With DD-PBE0 on HSE06 geometries, we obtain for a substitutional Co impurity at the Ga site (Co_Ga) in beta-Ga₂O₃ (space group C2/m) (charge +1, spin 1/2, on the Ga site with 6 O at a mean 2.00 Å, about Cs symmetry, nucleus: Ga with 6 O at 1.92 to 2.13 Å, 3.09 Å from the atom with the most spin, mean of 2 alike) a quadrupole coupling eQVzz/h of ⁶⁹Ga of 10.4 MHz and a net spin on the atom (in its Voronoi cell) of 0.001 electrons. Calculations on an O atom (bonded to 3 Ga; 2.23 Å from the defect) at an O vacancy holding one H (charge +1; as H on metal; the missing O was bonded to 3 Ga; nearest metals Ga at 2.0 Å, Ga at 2.2 Å, Ga at 2.7 Å, Ga at 3.0 Å and Ga at 3.3 Å) in amorphous In-Ga oxide (In:Ga = 1:5) with LAK on r²SCAN geometries (remark: such values missed their lab check; a learned potential made the glass; includes a lasting rearrangement of the glass) yield a quadrupole coupling C_Q of ¹⁷O of 5.46 MHz. With B3LYP-D4/C-PCM, we obtain for the aqueous cleavage of the Si-N bond of Si(NH2)2F-NHSiH3 (a cluster model of silicon nitride) by two HF (3 further explicit waters, etchant at 1 mol/L, its parts already together, associative path) (remark: this method missed its lab check; probably overstates the barrier, as another protonated group would leave first; ωB97M-V's Si-N barriers are far below those from measured etch rates) a Gibbs energy rise at 25 °C (between the two points that set ωB97M-V's barrier) of 48.5 kJ/mol. With rev-vdW-DF2, we obtain for the reaction RuI3* → RuI2* + I* on Ru/Si-terminated CsCl-type RuSi(110) a Ru-I distance in the transition state (breaking bond) of 3.76 Å, a magnitude of the transition state's imaginary frequency (rigid slab) of 26 cm-1, a net Bader charge on the adsorbate in the transition state of -1.11 e and a zero-point correction to the forward barrier of 0.00 eV. With DFT (PBEsol), we obtain for substitutional Nb (Nb_C) in cubic diamond (C) (charge -1, 2 unpaired electrons) (remark: from a small supercell, whose images affect the defect strongly) an on-site force constant of Nb (in any direction) of 37.9 eV/Å². With hybrid DFT (HSE06), we obtain for a substitutional W impurity at the Si site (W_Si) in sinoite (Si₂ON₂) a zero phonon line (electron capture at charge +1) of 3.59 eV, a relaxation energy (electron capture at charge +1) of 0.95 eV, a mean phonon energy (electron capture at charge +1) of 111 meV, a lower bound on the Huang Rhys factor (electron capture at charge +1) of 8.6, a classical barrier to nonradiative capture (electron capture at charge +1) of 1.84 eV and an emission peak if radiative (electron capture at charge +1) of 2.64 eV. Calculations on an isolated Ir adatom on Mo(110) under 3% biaxial compressive strain with DFT (PBEsol) (remark: the same calculation in r2SCAN+rVV10 missed its lab check on metal adatoms) yield an adsorption energy from the free atom (negative if bound) of -8.106 eV. With r²SCAN+rVV10, we obtain for the reaction Si-C + NH3 → Si-NH2 + H-C of one molecule with one Si-C bond in Si₃₂C₁₆O₄₈H₃₂ supercell representing OSG (SiCOH) with one CH₂ bridge per three oxygen bridges (at one 1.87 Å bond picked as typical, with the attacked Si bonded to 2 O and 2 C, and the leaving C to 2 H and 2 Si at angles of 109°, 110° and 111° to the bond) (remark: the glass is a bond-switching model) a zero-point correction to the energy of the molecule beside the bond before it reacts (relative to the free gas and the empty glass) of 0.03 eV, a zero-point correction to the transition-state energy (relative to the free gas and the empty glass) of -0.05 eV and a zero-point correction to the reaction energy (from the free gas and the empty glass) of 0.09 eV. With RPBE + a wind-force scattering model, we obtain for the jump of one host Al atom into a neighboring Al vacancy in Al3Ni (space group Pnma) (2.78 Å jump with fractional vector 0.16, 0.19, 0.45, from the 4c Al site to the 8d Al site) (remark: the same calculation in r2SCAN missed its lab check; its sign is often wrong in transition metals) an electron-wind coefficient K, the wind's effective charge times the resistivity (negative if pushed along the electron flow) (current along the jump) of -134 μΩ cm. With DD-PBE0, we obtain for H_i defect in amorphous In-Ga-Zn oxide, cation ratio In:Ga:Zn = 10:1:1 (177-atom sample no. 2, Fermi level at the conduction band minimum, against ½H2) (remark: a learned potential made the glass; the activation energy is too high, to judge by measurements) a lowest formation energy plus long-range migration barrier (charge +1) of 0.23 eV. With LAK + Boltzmann transport, we obtain for hcp Ru(11-20) roughened by a half-monolayer strip of its own atoms between two straight steps (steps about 14.1 Å apart, 120 Å² surface cell) (remark: the same calculation in r2SCAN missed its lab check) a diffuseness 1 - p of electron scattering (share of drift momentum lost, 0 if specular) of 0.802, an added resistivity times thickness per surface of a thick film (averaged over current directions) of 6.16 μΩ cm nm, an added resistivity times thickness per surface of a thick film (current along [0001], parallel to the steps) of 3.04 μΩ cm nm and an added resistivity times thickness per surface of a thick film (current along [1-100], across the steps) of 9.27 μΩ cm nm. Calculations on W on In's site next to a vacancy of In in InGaZnO4 (space group P2/m) (with its cations ordered, in its lowest form at each charge) with DD-r²SCAN (remark: not checked against measurements) yield a transition level above valence band (0/-1) of 3.32 eV, a pressure coefficient of the transition level's height above the valence band (0/-1) of -15 meV/GPa and a pressure coefficient of the transition level's depth below the conduction band (0/-1) of 38 meV/GPa. Calculations on the reaction SiH3Cl(g) → SiH2Cl* + H* (dissociative adsorption) at two neighbouring rebonded atoms at a step's foot (bare Si and bare Si) on clean vicinal Si(001)-2×1 with rebonded SB steps (4.73 nm² cell) with r²SCAN+rVV10 (remark: not checked against measurements; a structure isn't fully relaxed; the steps were kept buckled, though a level form with spins is lower in some methods) yield a reaction energy (from the separated reactants to the product) of -2.49 eV. Calculations on the reaction O-H* + Hf(NMe2)4 → O-Hf(NMe2)3* + HNMe2 (first ligand exchange) on hydroxylated cubic bixbyite In₂O₃(111) with 3.4 bridging OH groups per nm² (1.78 nm² cell) with r²SCAN+rVV10 (remark: not checked against measurements) yield an adsorption energy before reaction (negative if bound) of -2.23 eV, a reaction energy (from the separated reactants to the separated products) of -1.89 eV, a reaction energy (from the separated reactants to the separated products, at the best site found) of -2.00 eV, a reaction energy (from the separated reactants to the adsorbed products, before desorption) of -2.21 eV and a desorption energy of the gaseous product of 0.32 eV. Calculations on complex of one Rh atom on an Al site and one Al vacancy in RhAl (space group Pm3̄m) with DFT (r2SCAN) (remark: not checked against measurements) yield a migration volume of 6.6 Å³, a Vineyard attempt frequency of 1.6 THz and a magnitude of the saddle's imaginary frequency of 5.5 THz. With transition-state theory on CCSD(T)//PBE0-D3(BJ), we obtain for the gas-phase reaction MoF5 + NH3 → MoF4(NH2) + HF (remark: not checked against measurements; the reactants first form a complex; the barrier from the reactants' complex may be much higher) a log10 of the rate per molecule in s⁻¹ under 100 Pa of the co-reactant (200 °C) of 2.7, a log10 of the rate per molecule in s⁻¹ under 100 Pa of the co-reactant (300 °C) of 2.6 and a log10 of the rate per molecule in s⁻¹ under 100 Pa of the co-reactant (400 °C) of 2.5.